HSE run on ordered Sn1.5Si5.5C (space group P3m1), Mg_Sn defect (site 1 of 3), 1/9 substitution finished: substitution energy E_sub = 0.2 eV
GAM run on Ag2 Cu1 Se4 Sn1 (space group I-4), (100) face, 8.8-Å-thick slab finished: vacuum work function = 5.0 eV
PET-OMat-S (machine-learned potential) run on Ag1 Pt2 Zn2 (space group P4/mbm), (100) face, 11.0-Å-thick slab finished: surface energy = 1.4 J/m2
r2SCAN+rVV10 run on Mo1 Ta1 Ti1 W1 (space group F-43m), Mn_Mo defect, 1/8 substitution finished: substitution energy E_sub = 0.3 eV